Calculated properties

1. bixbyite In2O3 (Ia-3), Re on In's site, charge +4, on the In site with 6 O at 2.13 to 2.23 Å, atom: O with 1 Re at 1.83 Å and 3 In at 2.38 to 2.49 Å, 1.8 Å from the defect: r²SCAN ΔSCF (remark: such values missed their lab check) O 1s core-level shift relative to the perfect crystal 2.70 eV, O 1s BE shift due to initial-state effects, relative to the perfect lattice 3.20 eV, core-hole screening component of the oxygen 1s XPS chemical shift vs. the defect-free crystal -0.50 eV
2. CH3OH on Ir(111) with 9.7 preadsorbed O atoms per nm², slab cell with a surface area of 1.03 nm²: RPBE//rev-vdW-DF2 (remark: the same calculation in rev-vdW-DF2 missed its lab check on clean surfaces; the layer rearranges into a higher form than its reference, and a lower one may exist; the search may have missed a lower arrangement of the layer) adsorption energy E_ads (negative = bound) 0.18 eV, change in adsorption energy relative to the clean surface (positive = weaker binding) 0.22 eV
3. otherwise clean InN(10-10), reaction In(CH3)2* → InCH3* + CH3* (decomposition of an adsorbed fragment; the group's CH3 moves to a surface In atom that is three or more bonds from its site, and its In atom bonds to a surface N atom that is two bonds from its site) at two bonded surface atoms (In-H and N-In(CH3)2), 1.61 nm² cell: r²SCAN+rVV10 (remark: this method missed its lab check on barriers; the surface rearranged as it relaxed) forward barrier from the beginning of the reaction path 0.18 eV, backward reaction barrier 0.34 eV
4. HZO (Pc), Sc–H defect pair (Sc_Hf–H_i), polar orthorhombic phase, Hf and Zr in alternate (001) planes, charge +1, spin 1/2, about C1 symmetry, nucleus: O with 2 Zr at 2.04 to 2.14 Å and 1 Hf at 2.15 Å, 2.77 Å from the atom with the most spin: r²SCAN on HSE06 geometries (remark: in a test radical the isotropic part was over 25% off the all-electron value) isotropic hyperfine parameter a for ¹⁷O -5.43 MHz, ¹⁷O dipolar hyperfine coupling T (A∥ = a_iso + 2T) -4.63 MHz
5. amorphous In-Ga-Zn oxide (In:Ga:Zn = 2:3:1), O atom (neighbours Zn at 1.96 Å (which has 4 O), In at 2.06 Å (5 O), In at 2.10 Å (5 O); 2.63 Å from the defect) at an O vacancy (charge 0; the missing O was bonded to 2 Ga and 1 Zn; nearest metals Ga at 1.5 Å, Zn at 1.8 Å, In at 2.5 Å, Ga at 3.0 Å and Zn at 3.2 Å), 1 eV broadening, energy scale calibrated to ZnO's measured peak: r²SCAN with a full core hole (remark: not checked against measurements; a learned potential made the glass) O K-edge absorption cross section at the 1st of 3 peaks 0.87 Mb, O K-edge XAS intensity at the top of peak 2 of 3 (as a cross section) 0.71 Mb, oxygen K-edge X-ray absorption cross section at peak 3 of 3 0.66 Mb
6. OH adsorbed on Al-terminated D023-ZrAl3(110): optB88-vdW//rev-vdW-DF2 (remark: the same calculation in rev-vdW-DF2 missed its lab check) formation energy relative to H2O(g) and H2(g) -1.75 eV
7. hydroxylated (-111) surface of monoclinic ZrO2 with 4.5 bridging OH groups per nm², N atom (in C4H11N2Zr; bonded to 2 C and Zr, and to Zr of the surface) of the adsorbed product of the step O-Zr(NMe2)3* → O-Zr(NMe2)(NMeCH2)* + HNMe2 (earlier: Zr(NMe2)4 binds at O-H and loses NMe2 as HNMe2), coverage 0.75 × 10¹⁴ cm⁻²: PBEsol ΔSCF on r²SCAN+rVV10 geometries (remark: its lab check passed, but had no case like this; the product may have lower forms) BE(N 1s) relative to E_vac of the surface prior to adsorption (single-line experimental calibration) 402.78 eV
8. gas-phase ligand exchange Cu(iPr-amd) + SiH(CH3)3 → CuH + Si(CH3)3(N(C(CH3)(NCH(CH3)2))(CH(CH3)2)), iPr-amd: N,N'-diisopropylacetamidinate: ωB97X-D3(BJ) entropy change from separated reactants to the transition state on the singlet potential energy surface at 298 K and 1 bar -201.4 J/(mol K), ΔZPVE from the separated reactants to the singlet TS 6.2 kJ mol⁻¹